{"formula": "α-Ga2O3 (R-3c) with Ta on 1.56% of the Ga sites (6.5×10²⁰ cm⁻³)", "case": "periodic array of neutral dopants, at the undoped r2SCAN lattice, site symmetry 1, no spin-orbit coupling", "xc": "LAK on r²SCAN geometries", "remark": "not checked against measurements; another form is close in energy, and other methods may prefer it", "band center of the lowest minority-spin Ta d-derived CB state above the valence-band maximum [eV]": 5.59, "lower band edge of the lowest minority-channel Ta d resonance in the conduction band with respect to the VBM [eV]": 5.51, "minority-spin lowest Ta d band top in the conduction band, referenced to the valence band maximum [eV]": 5.69, "filling of the lowest minority-spin Ta d level in the conduction band [%]": 0.0, "share on Ta of the lowest minority-spin Ta d level in the conduction band [%]": 70}